Simulation summary

crystal  symmetry  functional  result  measured
CsLiAu₂  Pmmn  DFT (r2SCAN)  D_calc 6.85 g/cc; energy above the convex hull of competing phases 197 meV atom⁻¹; cohesive energy Ec 2.53 eV per atom  -
Na₂CdS₂  P1̄  DFT (r2SCAN)  D_calc 3.18 g/cc; cohesive energy Ec 2.83 eV per atom  -
copper cobalt sulfide  Fd3̄m  r²SCAN+rVV10  D_calc 4.96 g/cc; energy above the convex hull of competing phases -43 meV atom⁻¹; cohesive energy Ec 4.31 eV per atom; N(EF) 0.57 per eV per atom  density = 4.85 g/cm³ (carrollite, mineral, given as specific gravity)
MnBO₃  C2/c  DFT (r2SCAN)  D_calc 4.18 g/cc; cohesive energy Ec 5.91 eV per atom  -
TlCr₃V₂S₈  Cm  DFT (r2SCAN)  D_calc 4.59 g/cc; energy above the convex hull of competing phases 0 meV atom⁻¹; cohesive energy Ec 4.33 eV per atom  -
dipotassium ditelluride  P6̄2m  DFT-PBE  D_calc 3.15 g/cc; energy above the convex hull of competing phases -6 meV atom⁻¹; cohesive energy Ec 2.49 eV per atom  -
ThMn2GaGe  P4/nmm  DFT (r2SCAN)  D_calc 8.44 g/cc; energy above the convex hull of competing phases 15 meV atom⁻¹; cohesive energy Ec 4.35 eV per atom; N(EF) 0.49 per eV per atom  -
LiNiO2  P21/c  DFT (r2SCAN)  D_calc 4.86 g/cc; energy above the convex hull of competing phases 0 meV atom⁻¹; cohesive energy Ec 4.53 eV per atom  LiNiO2 (rhombohedral CsCl2I type, R-3m): density = 4.81 g/cm³